Calculated properties

Crystal & Space group & Functional & Remark & Result \\
\hline
In2AlSe4 & No. 121 & r2SCAN+rVV10 & - & states at the Fermi level per eV per atom of its element (In 5s) 0.46; states at the Fermi level per eV per atom of its element (In 5p) 0.17; states at the Fermi level per eV per atom of its element (Al 3p) 0.048; states at the Fermi level per eV per atom of its element (Se 4p) 0.21 \\
Pd8In2Ga & Immm & r2SCAN & - & nearest neighbours (Pd–Ga) 2.44 Å; nearest neighbours (Pd–In) 2.72 Å; nearest neighbours (Pd–Pd) 2.77 Å \\
Rb2CuCl2F2 & No. 71 & HSE06 & - & theoretical least direct gap 3.69 eV \\
double perovskite La2ZnTiO6 & - & r2SCAN & - & electrons per atom (filled shells, Ti 3d) 1.9; band centre from the valence band top (filled shells, Ti 3d) -3.11 eV; electrons per atom (filled shells, O 2p) 4.9; band centre from the valence band top (filled shells, O 2p) -2.19 eV \\
SrCoI4 & No. 141 & r2SCAN+U+rVV10 & - & mean Bader charge (Sr) 1.57 e; mean Bader charge (Co) 0.91 e; mean Bader charge (I) -0.62 e \\
SrHo2S4 & No. 62 & r2SCAN shifted to the HSE06 gap & - & refractive index at 589 nm (along a) 2.41; refractive index at 589 nm (along b) 2.48; refractive index at 589 nm (along c) 2.46 \\
LaRuZn2 & No. 11 & r2SCAN & - & interband ε2 (3 eV) 13; interband ε2 (5 eV) 7.7 \\
LiNb2Po4OCl10 & No. 1 & r2SCAN+rVV10 & - & mean Bader charge (Li) 0.90 e; mean Bader charge (Nb) 2.46 e; mean Bader charge (Po) 0.38 e; mean Bader charge (O) -1.08 e; mean Bader charge (Cl) -0.62 e \\
Ta2Nb3B6 & No. 65 & r2SCAN & - & states at the Fermi level 0.26 per eV per atom \\
Mg3ZnGa3 & No. 12 & r2SCAN & - & colour CIELAB (L*) 85; colour CIELAB (a*) -3; colour CIELAB (b*) -7; colour CIELAB (C*) 7 \\
PbTeF6 & P21/c & r2SCAN & - & electrons per atom (filled shells, Te 5p) 1.5; band centre from the valence band top (filled shells, Te 5p) -4.84 eV; electrons per atom (filled shells, F 2p) 5.6; band centre from the valence band top (filled shells, F 2p) -3.15 eV \\
ordered La2AsTe0.5Se0.5 & No. 10 & r2SCAN+rVV10 & metallic, and in good metals electrons carry most of the heat & bulk over shear modulus 1.79; longitudinal sound speed 4.38 km/s; transverse sound speed 2.48 km/s; mean sound speed 2.76 km/s; Debye temperature 264 K; minimum lattice thermal conductivity 0.54 W/(m K) \\
Cs2BaPb2Se4 & No. 12 & r2SCAN+rVV10 & - & mean Bader basin volume (Cs) 39.3 Å³; mean Bader basin volume (Ba) 27.6 Å³; mean Bader basin volume (Pb) 29.8 Å³; mean Bader basin volume (Se) 42.1 Å³ \\
Pd4AuAl & No. 65 & r2SCAN & - & colour CIELAB (L*) 81; colour CIELAB (a*) 1; colour CIELAB (b*) 5; colour CIELAB (C*) 5 \\
Ba3Fe2WO9 & No. 164 & r2SCAN & - & mean spins with what they induce (Fe) 4.72 μB \\
Ti2GaC & R3m & r2SCAN & - & interband ε2 (3 eV) 15; interband ε2 (5 eV) 12 \\
HfTi2TaN4 & No. 10 & r2SCAN & - & elastic constant (C46) 50.5 GPa \\
Zr2TiAuN & No. 123 & r2SCAN & - & magnetic moment 0.00 μB per atom \\
Ti3Ni3Pt2 & No. 47 & r2SCAN & metallic, and in good metals electrons carry most of the heat & bulk over shear modulus 2.43; longitudinal sound speed 5.38 km/s; transverse sound speed 2.77 km/s; mean sound speed 3.11 km/s; Debye temperature 388 K; minimum lattice thermal conductivity 1.1 W/(m K) \\
La3YFe4O12 & No. 6 & r2SCAN+U & - & electron density of states mass 10 m_e; effective density of conduction states at 300 K 8.5e+20 per cm³; distance to the next conduction band of its spin 0.01 eV; hole mass 1.5 m_e; hole density of states mass 1.8 m_e; effective density of valence states at 300 K 6e+19 per cm³ \\
Mg6ZnSn & No. 123 & r2SCAN & - & nearest neighbours (Mg–Mg) 3.03 Å; nearest neighbours (Mg–Zn) 3.03 Å; nearest neighbours (Mg–Sn) 3.10 Å \\
RbAuBr3 & C2/m & HSE06 & - & theoretical least direct gap 0.86 eV; theoretical band gap with spin-orbit coupling 0.75 eV; theoretical least direct gap with spin-orbit coupling 0.85 eV \\
Be2Cm2GeO7 & P-421m & r2SCAN & - & mean Bader basin volume (Be) 1.4 Å³; mean Bader basin volume (Cm) 16.8 Å³; mean Bader basin volume (Ge) 7.3 Å³; mean Bader basin volume (O) 13.6 Å³ \\
Cs4FeSbCl12 & No. 123 & r2SCAN+U+rVV10 & - & mean Bader basin volume (Cs) 35.2 Å³; mean Bader basin volume (Fe) 9.3 Å³; mean Bader basin volume (Sb) 12.2 Å³; mean Bader basin volume (Cl) 30.6 Å³ \\